Calculated properties

SiH2Cl2* on Rh(211) by RPBE//rev-vdW-DF2 (remark: the same calculation in rev-vdW-DF2 missed its lab check) -> adsorption energy ΔE_ads (exothermic negative) 0.12 eV, formation energy relative to HCl(g), SiH4(g) and H2(g) -1.30 eV
HfCp(NMe2)3 adsorbed on bare Cu2O(111), associative (non-dissociative) adsorption at 0.81 nm⁻² by HSE06-D3//r2SCAN+rVV10 (remark: not checked against measurements; partly dissociated, with a bond stretched by over 18%; distant slab atoms move, so it may depend on the cell's size; the surface is metastable, as it has a lower form) -> adsorbate binding energy Eb (more negative = stronger binding) -3.57 eV